Crystal & Symmetry & Case & Method & Volume [Å³ per atom] \\
\hline
Ba3Mg2Bi3 & P-4m2 & - & PET-OMat-S (machine-learned potential) & 40 \\
GeSi4 & Cm & +1% biaxial strain in the (100) plane & GFN1-xTB (tight binding) & 23 \\
ThGeSe & I4/mmm, tetragonal & +1.2% uniaxial deformation along [100] & DFT-r2SCAN & 24 \\
ordered Mg0.5Zn0.5O & Cm, monoclinic & -2% uniaxial deformation along [100] & PET-MAD-S 1.6 (machine-learned potential) & 12 \\
AsTe & Fm-3m, cubic & -0.5% isotropic strain within the (111) plane & DFT-PBEsol & 25 \\
LuAlO3 & P63/mmc & - & PET-OMat-S (machine-learned potential) & 11 \\
Pb2HfZrO6 & R3m & +2.4% biaxial strain in the (11-20) plane & SevenNet-l3i5+D3(BJ) (machine-learned potential) & 15 \\
NiCoMnSi & F-43m, cubic & - & rVV10 & 11 \\
Ag2Br3 & R-3c, rhombohedral & - & DFT-PBEsol & 25 \\
Al3Ga4PAs6 & R3m, rhombohedral & at 1.5 GPa & SCAN & 22 \\
VTi3O8 & C2/m, monoclinic & +0.75% isotropic strain within the (100) plane & MACE-MPA-0 (machine-learned potential) & 11 \\
ordered Mg0.4Cd0.2Zn0.4Te & Imm2, orthorhombic & -1.5% isotropic strain within the (010) plane & DFT-r2SCAN & 31 \\
Al2GeSiO7 & Cm, monoclinic & -1.5% isotropic strain within the (001) plane & PET-OMat-S (machine-learned potential) & 11 \\
MoZrLi2O6 & R3, rhombohedral & at 7.5 GPa & PET-OMAD-S (machine-learned potential) & 10 \\
SnTiS4 & Imma, orthorhombic & - & PET-OMAD-S (machine-learned potential) & 21 \\
Ga7AlN8 & Cm & - & MACE-MPA-0+D3(BJ) (machine-learned potential) & 11 \\